Simulation summary

| Compound | Space group | Functional | Remark | Hole mass (harmonic mean over directions) [m_e] |
|---|---|---|---|---|
| RbCa2Cl5 | Immm, orthorhombic | r2SCAN meta-GGA | doubtful | 2.514 |
| Ag4Au2TaNbSe3S5 | Pm, monoclinic | mTASK | - | 0.677 |